{"formula": "Hf3TiAs4", "sg": "P3m1", "xc": "DFT-r2SCAN", "density of states within about 0.2 eV of the Fermi energy [states/eV per atom]": 0.328, "polycrystalline shear modulus in the Voigt-Reuss-Hill approximation [GPa]": 75.07, "VRH Young's modulus [GPa]": 189.1, "elastic tensor component C11 [GPa]": 195.2, "elastic tensor component C12 [GPa]": 87.05, "elastic tensor component C13 [GPa]": 99.11}